{"formula": "beta-gallium oxide", "case": "defect pair of an oxygen interstitial and an oxygen interstitial (O_{i}–O_{i}), charge -2, atom: Ga with 5 O at 1.86 to 1.97 Å, 1.9 Å from the defect", "xc": "r²SCAN ΔSCF", "remark": "such values missed their lab check, which had only other elements", "core-level Ga 2p binding-energy shift (relative to the same site in the perfect crystal) [eV]": -0.98, "core-level Ga 2p binding-energy shift (relative to the mean over Ga's sites in the perfect crystal) [eV]": -0.93, "initial-state part of the Ga 2p shift (relative to the same site in the perfect crystal) [eV]": -0.95, "final-state (screening) part of the Ga 2p shift (relative to the same site in the perfect crystal) [eV]": -0.03}